Cl on O's site in amorphous In2O3, at an O site originally bonded to In at 2.12 Å, In at 2.15 Å, In at 2.17 Å, In at 2.47 Å by HISS (remark: a learned potential made the glass; not checked against measurements; one site in one model) => reaction energy ΔE for V_O (charge 0) + ½Cl2 → filled site (charge +1) with EF at the conduction band minimum (negative if favourable) -2.14 eV, reaction energy ΔE for V_O (charge +2) + ½Cl2 → filled site (charge +1) with EF at the conduction band minimum (negative if favourable) -1.96 eV
substitutional nitrogen impurity (N_O) in an amorphous oxide of In and Zn in the atomic ratio 2:1, first shell of the O site before the defect is introduced: Zn at 2.09 Å, In at 2.15, 2.17 and 2.21 Å by HISS (remark: a learned potential made the glass; not checked against measurements, and a related check on crystals missed; one site in one model) => reaction energy ΔE for V_O (charge +2) + ½N2 → filled site (charge -1) with EF at the conduction band minimum (negative if favourable) -0.12 eV
N_O defect in amorphous InGaZnO4 with a low mass density of 5.24 g cm⁻³, at an O site with original bond lengths of 1.82 and 1.89 Å (Ga–O) and 2.03 Å (Zn–O) by hybrid DFT (HSE06) (remark: a learned potential made the glass; not checked against measurements, and a related check on crystals missed; one site in one model) => reaction energy ΔE for V_O (charge 0) + ½N2 → filled site (charge -1) with EF at the conduction band minimum (negative if favourable) -0.21 eV, reaction energy ΔE for V_O (charge +2) + ½N2 → filled site (charge -1) with EF at the conduction band minimum (negative if favourable) 0.29 eV
nitrogen-on-oxygen substitutional defect in amorphous indium-gallium-zinc oxide (In:Ga:Zn molar ratio of 2:1:1), at an O site with original bond lengths of 1.83 and 1.84 Å (Ga–O) and 2.03 Å (Zn–O) by DFT (r2SCAN) (remark: a learned potential made the glass; not checked against measurements, and a related check on crystals missed; one site in one model) => reaction energy ΔE for V_O (charge 0) + ½N2 → filled site (charge -1) with EF at the conduction band minimum (negative if favourable) 0.36 eV, reaction energy ΔE for V_O (charge +2) + ½N2 → filled site (charge -1) with EF at the conduction band minimum (negative if favourable) 1.53 eV
substitutional fluorine impurity (F_O) in an amorphous oxide of In and Ga in the atomic ratio 2:1, mean across sites by HISS (remark: a learned potential made the glass; not checked against measurements; the sites that gave a value needn't be typical) => reaction energy ΔE for V_O (charge 0) + ½F2 → filled site (charge +1) with EF at the conduction band minimum (negative if favourable) -4.77 eV, reaction energy ΔE for V_O (charge +2) + ½F2 → filled site (charge +1) with EF at the conduction band minimum (negative if favourable) -4.63 eV
fluorine-on-oxygen substitutional defect in amorphous indium-gallium-zinc oxide (In:Ga:Zn molar ratio of 3:2:1), first coordination shell of the O site before defect formation: Ga 1.88 Å, Zn 1.98 Å, In 2.36 Å, In 2.58 Å by HISS (remark: a learned potential made the glass; not checked against measurements; one site in one model) => reaction energy ΔE for V_O (charge 0) + ½F2 → filled site (charge +1) with EF at the conduction band minimum (negative if favourable) -5.00 eV, reaction energy ΔE for V_O (charge +2) + ½F2 → filled site (charge +1) with EF at the conduction band minimum (negative if favourable) -5.57 eV
substitutional chlorine impurity (Cl_O) in an amorphous oxide of Ga and Zn in the atomic ratio 5:1, on a threefold-coordinated O site with Ga neighbors at 1.87, 1.93 and 1.95 Å in the pristine host by DFT (r2SCAN) (remark: a learned potential made the glass; not checked against measurements; one site in one model; includes a lasting rearrangement of the glass) => reaction energy ΔE for V_O (charge 0) + ½Cl2 → filled site (charge +1) with EF at the conduction band minimum (negative if favourable) -1.44 eV, reaction energy ΔE for V_O (charge +2) + ½Cl2 → filled site (charge +1) with EF at the conduction band minimum (negative if favourable) -1.67 eV
Cl on O's site in amorphous In-Zn oxide (In:Zn = 1:3), at an O site originally bonded to Zn at 1.98 Å, Zn at 2.03 Å, Zn at 2.04 Å, In at 2.06 Å by HSE06 (relaxed in HSE06) (remark: a learned potential made the glass; not checked against measurements; one site in one model) => reaction energy ΔE for V_O (charge 0) + ½Cl2 → filled site (charge +1) with EF at the conduction band minimum (negative if favourable) -1.36 eV, reaction energy ΔE for V_O (charge +2) + ½Cl2 → filled site (charge +1) with EF at the conduction band minimum (negative if favourable) -0.78 eV
substitutional fluorine impurity (F_O) in an amorphous oxide of In and Zn in the atomic ratio 5:1, on a fourfold-coordinated O site with In neighbors at 2.08, 2.13, 2.17 and 2.27 Å in the defect-free host by DFT (r2SCAN) (remark: a learned potential made the glass; not checked against measurements; one site in one model; includes a lasting rearrangement of the glass) => reaction energy ΔE for V_O (charge 0) + ½F2 → filled site (charge +1) with EF at the conduction band minimum (negative if favourable) -5.18 eV, reaction energy ΔE for V_O (charge +2) + ½F2 → filled site (charge +1) with EF at the conduction band minimum (negative if favourable) -4.10 eV
N on O's site in amorphous In-Zn oxide (In:Zn = 1:2), at an O site originally bonded to Zn at 1.86 Å, Zn at 1.90 Å, Zn at 1.90 Å by HISS (remark: a learned potential made the glass; not checked against measurements, and a related check on crystals missed; one site in one model) => reaction energy ΔE for V_O (charge 0) + ½N2 → filled site (charge -1) with EF at the conduction band minimum (negative if favourable) 0.80 eV, reaction energy ΔE for V_O (charge +2) + ½N2 → filled site (charge -1) with EF at the conduction band minimum (negative if favourable) -0.27 eV
chlorine-on-oxygen substitutional defect in amorphous indium-gallium-zinc oxide (In:Ga:Zn molar ratio of 1:3:6), first shell of the O site before the defect is introduced: Ga at 1.84 Å, Zn at 1.99, 2.01 and 2.07 Å by DD-PBE0 (remark: a learned potential made the glass; not checked against measurements; one site in one model) => reaction energy ΔE for V_O (charge 0) + ½Cl2 → filled site (charge +1) with EF at the conduction band minimum (negative if favourable) -1.68 eV, reaction energy ΔE for V_O (charge +2) + ½Cl2 → filled site (charge +1) with EF at the conduction band minimum (negative if favourable) -2.72 eV
N on O's site in amorphous In-Ga-Zn oxide (In:Ga:Zn = 1:1:4), at an O site originally bonded to Ga at 1.84 Å, Ga at 1.88 Å, Zn at 2.02 Å, Zn at 2.25 Å by HISS (remark: a learned potential made the glass; not checked against measurements, and a related check on crystals missed; one site in one model; includes a lasting rearrangement of the glass) => reaction energy ΔE for V_O (charge 0) + ½N2 → filled site (charge -1) with EF at the conduction band minimum (negative if favourable) -0.72 eV, reaction energy ΔE for V_O (charge +2) + ½N2 → filled site (charge -1) with EF at the conduction band minimum (negative if favourable) -1.39 eV
chlorine-on-oxygen substitutional defect in amorphous indium-gallium-zinc oxide (In:Ga:Zn molar ratio of 4:2:3), first shell of the O site before the defect is introduced: Zn at 2.08 Å, In at 2.11, 2.18 and 2.21 Å by HISS (remark: a learned potential made the glass; not checked against measurements; one site in one model) => reaction energy ΔE for V_O (charge 0) + ½Cl2 → filled site (charge +1) with EF at the conduction band minimum (negative if favourable) -1.39 eV, reaction energy ΔE for V_O (charge +2) + ½Cl2 → filled site (charge +1) with EF at the conduction band minimum (negative if favourable) -1.76 eV
nitrogen-on-oxygen substitutional defect in amorphous indium-gallium-zinc oxide (In:Ga:Zn molar ratio of 2:1:3), 4-fold O site, pre-defect distances 1.94/1.97 Å to Zn and 2.12/2.27 Å to In by HISS (remark: a learned potential made the glass; not checked against measurements, and a related check on crystals missed; one site in one model) => reaction energy ΔE for V_O (charge 0) + ½N2 → filled site (charge -1) with EF at the conduction band minimum (negative if favourable) 0.13 eV, reaction energy ΔE for V_O (charge +2) + ½N2 → filled site (charge -1) with EF at the conduction band minimum (negative if favourable) -0.19 eV
nitrogen-on-oxygen substitutional defect in amorphous indium-gallium-zinc oxide (In:Ga:Zn molar ratio of 5:1:6), originally four-coordinate O site, 1.97 Å to Zn, 2.05 Å to In, 2.12 Å to In, 2.33 Å to Zn by hybrid DFT (HSE06) (remark: a learned potential made the glass; not checked against measurements, and a related check on crystals missed; one site in one model) => reaction energy ΔE for V_O (charge 0) + ½N2 → filled site (charge -1) with EF at the conduction band minimum (negative if favourable) 1.07 eV, reaction energy ΔE for V_O (charge +2) + ½N2 → filled site (charge -1) with EF at the conduction band minimum (negative if favourable) 1.32 eV
fluorine-on-oxygen substitutional defect in amorphous indium-gallium-zinc oxide (In:Ga:Zn molar ratio of 1:3:2), first shell of the O site before the defect is introduced: Ga at 1.89 Å, Zn at 1.99, 1.99 and 2.00 Å by HISS (remark: a learned potential made the glass; not checked against measurements; one site in one model) => reaction energy ΔE for V_O (charge 0) + ½F2 → filled site (charge +1) with EF at the conduction band minimum (negative if favourable) -4.39 eV, reaction energy ΔE for V_O (charge +2) + ½F2 → filled site (charge +1) with EF at the conduction band minimum (negative if favourable) -4.84 eV
one Cl atom replacing one O atom in a-Ga2O3, on a threefold-coordinated O site with Ga neighbors at 1.83, 1.91 and 1.92 Å in the pristine host by HSE06 (relaxed in HSE06) (remark: a learned potential made the glass; not checked against measurements; one site in one model) => reaction energy ΔE for V_O (charge 0) + ½Cl2 → filled site (charge +1) with EF at the conduction band minimum (negative if favourable) -0.90 eV, reaction energy ΔE for V_O (charge +2) + ½Cl2 → filled site (charge +1) with EF at the conduction band minimum (negative if favourable) -2.31 eV
F on O's site in amorphous In-Ga-Zn oxide (In:Ga:Zn = 1:1:2), at an O site originally bonded to Ga at 1.80 Å, Ga at 1.88 Å, Zn at 1.96 Å by DD-PBE0 (remark: a learned potential made the glass; not checked against measurements; one site in one model) => reaction energy ΔE for V_O (charge 0) + ½F2 → filled site (charge +1) with EF at the conduction band minimum (negative if favourable) -3.57 eV, reaction energy ΔE for V_O (charge +2) + ½F2 → filled site (charge +1) with EF at the conduction band minimum (negative if favourable) -4.49 eV
chlorine-on-oxygen substitutional defect in amorphous indium-gallium-zinc oxide (In:Ga:Zn molar ratio of 3:1:1), parent site O, CN = 3: Ga (1.83 Å), In (2.07 Å), In (2.20 Å) by HSE06 (relaxed in HSE06) (remark: a learned potential made the glass; not checked against measurements; one site in one model) => reaction energy ΔE for V_O (charge 0) + ½Cl2 → filled site (charge +1) with EF at the conduction band minimum (negative if favourable) -1.14 eV, reaction energy ΔE for V_O (charge +2) + ½Cl2 → filled site (charge +1) with EF at the conduction band minimum (negative if favourable) -1.31 eV
fluorine-on-oxygen substitutional defect in amorphous indium-gallium-zinc oxide (In:Ga:Zn molar ratio of 10:1:1), mean across sites by HISS (remark: a learned potential made the glass; not checked against measurements; the sites that gave a value needn't be typical) => reaction energy ΔE for V_O (charge 0) + ½F2 → filled site (charge +1) with EF at the conduction band minimum (negative if favourable) -4.78 eV
N on O's site in amorphous In-Ga-Zn oxide (In:Ga:Zn = 2:1:2), at an O site originally bonded to Zn at 1.93 Å, Zn at 1.93 Å, In at 2.16 Å, In at 2.22 Å by HSE06 (relaxed in HSE06) (remark: a learned potential made the glass; not checked against measurements, and a related check on crystals missed; one site in one model) => reaction energy ΔE for V_O (charge 0) + ½N2 → filled site (charge -1) with EF at the conduction band minimum (negative if favourable) 0.05 eV, reaction energy ΔE for V_O (charge +2) + ½N2 → filled site (charge -1) with EF at the conduction band minimum (negative if favourable) -0.24 eV
nitrogen-on-oxygen substitutional defect in amorphous indium-gallium-zinc oxide (In:Ga:Zn molar ratio of 1:4:1), at an O site with original bond lengths of 1.81 and 1.91 Å (Ga–O) and 2.12 Å (In–O) by DD-PBE0 (remark: a learned potential made the glass; not checked against measurements, and a related check on crystals missed; one site in one model) => reaction energy ΔE for V_O (charge 0) + ½N2 → filled site (charge -1) with EF at the conduction band minimum (negative if favourable) -1.04 eV, reaction energy ΔE for V_O (charge +2) + ½N2 → filled site (charge -1) with EF at the conduction band minimum (negative if favourable) -1.16 eV
substitutional fluorine impurity (F_O) in an amorphous oxide of In and Ga in the atomic ratio 3:1, on a threefold-coordinated O site with In neighbors at 2.14, 2.19 and 2.28 Å in the pristine host by HSE06 (relaxed in HSE06) (remark: a learned potential made the glass; not checked against measurements; one site in one model) => reaction energy ΔE for V_O (charge 0) + ½F2 → filled site (charge +1) with EF at the conduction band minimum (negative if favourable) -4.84 eV, reaction energy ΔE for V_O (charge +2) + ½F2 → filled site (charge +1) with EF at the conduction band minimum (negative if favourable) -4.59 eV
substitutional chlorine impurity (Cl_O) in an amorphous oxide of In and Zn in the atomic ratio 1:5, 4-fold O site, pre-defect distances 2.00/2.11 Å to Zn and 2.15/2.21 Å to In by hybrid DFT (HSE06) (remark: a learned potential made the glass; not checked against measurements; one site in one model) => reaction energy ΔE for V_O (charge 0) + ½Cl2 → filled site (charge +1) with EF at the conduction band minimum (negative if favourable) -1.99 eV, reaction energy ΔE for V_O (charge +2) + ½Cl2 → filled site (charge +1) with EF at the conduction band minimum (negative if favourable) -1.59 eV